## amorphous InGaZnO4, O atom (neighbours Ga at 1.85 Å (which has 4 O), In at 2.21 Å (5 O), In at 2.28 Å (5 O), Zn at 2.40 Å (5 O); 3.46 Å from the defect) at an O vacancy holding two H (charge +1; as one H on metal and a hydroxyl; the missing O was bonded to 1 In and 2 Ga; nearest metals Ga at 2.0 Å, Ga at 2.2 Å, In at 2.3 Å, Zn at 2.9 Å and Zn at 3.0 Å)
DFT (r2SCAN) results
remark: not checked against measurements; a learned potential made the glass; it may ionize in a larger cell; this form is never the stable one in HSE06
A_iso(¹⁷O): -75.7 MHz
¹⁷O hyperfine principal value (smallest in magnitude): -70.3 MHz
¹⁷O hyperfine tensor eigenvalue of second-largest magnitude: -70.6 MHz
oxygen-17 principal hyperfine parameter A of largest magnitude: -86.2 MHz

## In-Ga-Zn oxide (amorphous, 1:3:2 metal atomic ratio), O atom (neighbours Ga at 1.90 Å (which has 4 O), Zn at 2.07 Å (3 O), In at 2.08 Å (6 O), In at 2.42 Å (5 O); 3.24 Å from the defect) at an O vacancy (charge +1; the missing O was bonded to 2 In, 1 Ga and 1 Zn; nearest metals In at 2.1 Å, Zn at 2.2 Å, In at 2.4 Å, Ga at 3.0 Å and Zn at 3.1 Å)
DFT (r2SCAN) results
remark: not checked against measurements; a learned potential made the glass; this form is never the stable one in HSE06
A_iso(¹⁷O): -86.0 MHz
¹⁷O hyperfine principal value (smallest in magnitude): -76.0 MHz
¹⁷O hyperfine tensor eigenvalue of second-largest magnitude: -77.0 MHz
oxygen-17 principal hyperfine parameter A of largest magnitude: -104 MHz

## amorphous In-Ga-Zn oxide (In:Ga:Zn = 1:2:1), O atom (neighbours Ga at 1.88 Å (which has 3 O), In at 2.10 Å (6 O), In at 2.24 Å (6 O); 3.44 Å from the defect) at an O vacancy (charge +1; the missing O was bonded to 1 In, 1 Ga and 1 Zn; nearest metals Ga at 1.9 Å, Zn at 2.0 Å, In at 2.9 Å, Ga at 3.1 Å and Ga at 3.2 Å)
DFT (r2SCAN) results
remark: not checked against measurements; a learned potential made the glass; this form is never the stable one in HSE06
A_iso(¹⁷O): -52.5 MHz
¹⁷O hyperfine principal value (smallest in magnitude): -38.7 MHz
¹⁷O hyperfine tensor eigenvalue of second-largest magnitude: -39.1 MHz
oxygen-17 principal hyperfine parameter A of largest magnitude: -79.9 MHz

## In-Ga-Zn oxide (amorphous, 1:1:2 metal atomic ratio), O atom (neighbours Zn at 1.87 Å (which has 4 O), In at 2.12 Å (5 O), In at 2.15 Å (6 O), Zn at 2.23 Å (5 O); 2.39 Å from the defect) at interstitial H (charge 0; as H on metal; nearest metals Zn at 1.8 Å, Ga at 2.7 Å, Zn at 2.9 Å, In at 2.9 Å and In at 3.2 Å)
DFT (r2SCAN) results
remark: a learned potential made the glass; the structure isn't a minimum in HSE06; this form is never the stable one in HSE06
A_iso(¹⁷O): -47.8 MHz
¹⁷O hyperfine principal value (smallest in magnitude): -34.5 MHz
¹⁷O hyperfine tensor eigenvalue of second-largest magnitude: -34.7 MHz
oxygen-17 principal hyperfine parameter A of largest magnitude: -74.4 MHz